DFT results

compound; case; theory; remark; frequency of resonant phonon scattering [THz]
diamond (C); Zn_i, neutral; r2SCAN + T-matrix; not checked against measurements; 7.1
4H-SiC; Cd_Si, 4H polytype, hexagonal (h) Si site, charge -2; PBEsol (partly with r2SCAN force constants) + T-matrix; "not checked against measurements; the defect's scattering is probably a little low; a weak resonance can come from the cell's size; from a small supercell, whose images affect the defect strongly"; 3.9